First-principles data

rhombohedral GeTe by PBE → lowest ω<sub>opt</sub>(Γ) (< 0 if imaginary) 94.03 cm^-1
WMo2 [P-3m1] by r2SCAN → lowest ω<sub>opt</sub>(Γ) (< 0 if imaginary) 181.1 cm^-1